{"compound": "α-cristobalite SiO2(101) at a hydroxyl coverage of 4.9 nm⁻² (one OH per silanol Si)", "system": "reaction O-SiH3* + AcOH → O-SiH2(OAc)* + H2 (co-reactant's ligand exchange; following O-H* + SiH3(NiPr2) → O-SiH3* + HNiPr2; the grafted Si is bonded to one O of the surface), cell area 1.63 nm²", "method": "transition-state theory on RPBE//r2SCAN+rVV10", "remark": "r2SCAN+rVV10 missed its lab check on barriers", "log10 of the first-order rate constant in s⁻¹ for barrier crossing from the adsorbed state at 300 °C": -0.1, "log10 of the first-order rate constant in s⁻¹ for barrier crossing from the adsorbed state at 400 °C": 1.6}